Crystal; System; Method; Remark; Bulk-referenced ionization potential (average of the two surfaces) [eV]
unsupported (110) nanosheet comprising 2 cationic layers of t-ZrO₂ (P42/nmc); indices in the a, b, c = 3.6, 3.6, 5.2 Å setting, adsorbate-free, no symmetry breaking allowed; HSE06 on r2SCAN+rVV10 geometries; "this method missed its lab check; keeps its phase only while its symmetry is held; the k-mesh can miss a band edge"; 8.23
a free-standing (111) film of 2 cation layers cut from non-polar orthorhombic (Pbcn) HfO2; indexed on a 4.9 × 5.7 × 5.2 Å cell, bare; one-shot HSE06 on r2SCAN+rVV10 orbitals and geometries; "this method missed its lab check; the k-mesh can miss a band edge"; 8.20